First-principles data

NbVN2 [No. 25], uniaxial [010] strain of +1% by TPSS → DOS near EF (about ±0.2 eV) 0.126 states/eV per atom
BaPtN [No. 131], applied [100]–[001] shear of +6.75% by BEEF-vdW → DOS near EF (about ±0.2 eV) 0.330 states/eV per atom, energy difference ΔE with respect to the unstrained lattice 9.318 meV atom⁻¹, shearing stress (τ) 2.048 GPa
Sc2PtAl4Pb2 [No. 139], at the lattice parameters of Sc2PtAl4Ge2 by OFR2 → DOS near EF (about ±0.2 eV) 0.312 states/eV per atom
Ti5WCu4 [P4/mmm], on the lattice of Ti5WRu4 by GGA-PBEsol → DOS near EF (about ±0.2 eV) 1.001 states/eV per atom, spin polarization around the Fermi energy 3.82 %, max. atomic spin moment ms 0.582 μB
Mo3Fe [No. 223], at the lattice parameters of V3Fe by r²SCAN (remark: doubtful) → DOS near EF (about ±0.2 eV) 0.609 states/eV per atom
RuGaO3 [R-3] by r²SCAN → DOS near EF (about ±0.2 eV) 0.323 states/eV per atom, spin polarization around the Fermi energy -100 %, max. atomic spin moment ms 0.880 μB
HfAuAg4 [No. 216], at the lattice parameters of HfAuCu4 by LDA → DOS near EF (about ±0.2 eV) 0.547 states/eV per atom
MgZrPd [No. 189] by HSE → DOS near EF (about ±0.2 eV) 0.673 states/eV per atom, G_Hill 24.23 GPa, polycrystalline Young's modulus (Hill) 67.65 GPa, c11 136.1 GPa, c12 92.88 GPa, c13 99.91 GPa
Au5Mn2Sb [I4/mmm] by GGA-PBEsol → DOS near EF (about ±0.2 eV) 0.506 states/eV per atom, max. atomic spin moment ms 3.870 μB
SrLaRu2Pb2 [P4mm] by GGA-PBEsol (remark: doubtful: the average over energy may be far from the value at the Fermi level itself, and can even change the other way) → DOS near EF (about ±0.2 eV) 0.822 states/eV per atom
AgSbTe2 [No. 38] by LDA → DOS near EF (about ±0.2 eV) 0.436 states/eV per atom, ⟨vF⟩ 6.648 10⁵ m/s
Hf4BP3 [Pm-3m], at 4.5 GPa by r²SCAN → DOS near EF (about ±0.2 eV) 0.317 states/eV per atom
V2PdSi2 [No. 127], (001)-plane biaxial strain: -2.25% by r2SCAN+rVV10 → DOS near EF (about ±0.2 eV) 0.828 states/eV per atom
NiZn3 [No. 139], at the lattice parameters of NiAu3 by rMS-RPBEl (remark: doubtful: the average over energy may be far from the value at the Fermi level itself, and can even change the other way) → DOS near EF (about ±0.2 eV) 0.407 states/eV per atom
Zr2SiGe3 [No. 5], at the lattice parameters of Ti2SiGe3 by r²SCAN → DOS near EF (about ±0.2 eV) 0.276 states/eV per atom
Mn2FeGe3 [No. 65] by HSE → DOS near EF (about ±0.2 eV) 0.295 states/eV per atom, spin polarization around the Fermi energy 2.44 %, max. atomic spin moment ms 3.918 μB
NpPt [No. 63] by r²SCAN → DOS near EF (about ±0.2 eV) 0.933 states/eV per atom, ⟨vF⟩ 3.764 10⁵ m/s, spin polarization around the Fermi energy 36.92 %, max. atomic spin moment ms 3.670 μB
MoCoGaC [No. 164] by r2SCAN+rVV10 → DOS near EF (about ±0.2 eV) 0.394 states/eV per atom
SnGe [Amm2] by GGA-PBEsol → DOS near EF (about ±0.2 eV) 0.383 states/eV per atom
Rh2Co [No. 12], +1.5% strain along the [010] axis, no transverse cell relaxation by GGA-PBEsol → DOS near EF (about ±0.2 eV) 1.420 states/eV per atom, spin polarization around the Fermi energy 11.30 %, max. atomic spin moment ms 1.884 μB, energy difference ΔE with respect to the unstrained lattice 3.638 meV atom⁻¹, stress along the uniaxial loading direction (positive for tension) 6.296 GPa
Ir5Pt [No. 123] by LDA → DOS near EF (about ±0.2 eV) 1.028 states/eV per atom
Cr5Ge [No. 65], at the lattice parameters of Cr5Si by r²SCAN → DOS near EF (about ±0.2 eV) 0.417 states/eV per atom
Co2Ag2Ir3 [No. 8], (001)-plane biaxial strain: -1.6% by GGA-PBEsol → DOS near EF (about ±0.2 eV) 1.129 states/eV per atom, spin polarization around the Fermi energy -11.35 %, max. atomic spin moment ms 1.643 μB, energy difference ΔE with respect to the unstrained lattice 6.520 meV atom⁻¹, mean biaxial stress (tension positive) -4.909 GPa
V7Cu [No. 139] by LDA (VWN) → DOS near EF (about ±0.2 eV) 1.223 states/eV per atom